DFT results

r2SCAN gives In2GaAl2Sb5 (R3m, no. 160) a volume of 31.6 Å³ per atom.